| Formula | Symmetry | Functional | Result |
|---|---|---|---|
| Ga3O3N | Pm | r2SCAN shifted to the HSE06 gap | static index of refraction (electronic only) 1.87; ε_∞ 3.49; index of refraction at 589 nm 1.91; birefringence Δn at long wavelengths 0.034; birefringence (λ = 589 nm) 0.026; threshold energy for direct absorption of 1 per micrometer 3.11 eV |
| Cu2Mg2SrGe2 | R-3m | DFT-r2SCAN | ρλ along the worst axis 38.6 ×10⁻¹⁶ Ω m² |
| Pd4CuAu4 | I4/mmm | DFT-r2SCAN | Pd 4d contribution to N(E_F) in states per eV per Pd atom 0.75; Cu 3d contribution to N(E_F) in states per eV per Cu atom 0.10; Au 5d contribution to N(E_F) in states per eV per Au atom 0.17 |
| Zn3Sr4F14 | P-62m | DFT-r2SCAN | main component V_zz of the EFG tensor at Zn 5.72 ×10²¹ V/m²; EFG asymmetry (Zn) 0.31; abs(C_Q) for Zn 16.9 MHz; Zn NQR frequency ν_NQR (highest line) 4.97 MHz |
| Pt4Rh2W | C2/m | DFT-r2SCAN | average QTAIM atomic volume of W 12.6 Å³; average QTAIM atomic volume of Rh 13.8 Å³; average QTAIM atomic volume of Pt 15.9 Å³ |
| C12H11CdN9O3 | C2 | r2SCAN+rVV10 | volume per atom 11 Å^3/atom |
| Li2Na3I3Br2 | I4/mmm | r2SCAN+rVV10 | abs(C_Q) for Br 21.0 MHz; Br NQR frequency ν_NQR (highest line) 10.5 MHz |
| CdPd2P2O8 | Fddd | DFT-r2SCAN | bandgap (r2SCAN, SOC not included) 0.92 eV |
| Sn2RuY | Cmcm | DFT-r2SCAN | L* (CIELAB colour) 74; color coordinate a* -1; yellowness (b*) -2; C* 2 |
| InMnCsBr4 | P2_1/m | DFT-HSE06 | calculated E_gap 3.5 eV |
| TlBr4 | C2/m | r2SCAN+rVV10 | closest Br–Br contact distance 2.29 Å; Tl–Br nearest-neighbor distance 2.76 Å |
| FeCsIO6 | P312 | DFT-r2SCAN | E above hull 39 meV/atom; atomization energy per atom 3.63 eV/atom; density 4.51 g/cm³; ΔH_f (incl. SOC) -0.996 eV/atom |
| TiZr3Hf2N6 | C2/m | DFT-r2SCAN | L* (CIELAB colour) 93; color coordinate a* -3; yellowness (b*) 16; C* 16 |
| chromium potassium sulfate | P-3 | DFT-HSE06 | max. abs. magnetic moment per Cr atom (within atomic spheres) 2.47 μ_B |
| Pt2Ag6Au | C2/m | DFT-r2SCAN | closest Ag–Ag contact distance 2.84 Å; Pt–Au nearest-neighbor distance 2.84 Å; Pt–Ag nearest-neighbor distance 2.85 Å |
| PuSrRa2O6 | P2_1/c | r2SCAN+U | calculated E_gap 1.4 eV |